Computed values

1. NiCu5 (space group P-3m1): DFT-r2SCAN mean surface energy of the equilibrium shape 1.717 J/m², flatness of the equilibrium shape 1.06, elongation of the equilibrium shape 1, sphericity of the equilibrium shape 0.92, formation energy of a 5 nm particle 0.168 eV per atom
2. Eu₂CuH₆ (space group Fm3̄m): DFT-r2SCAN mean surface energy of the equilibrium shape 0.621 J/m², share of the equilibrium shape on its main form of face 43 %, flatness of the equilibrium shape 1, elongation of the equilibrium shape 1, sphericity of the equilibrium shape 0.96, formation energy of a 5 nm particle -0.375 eV per atom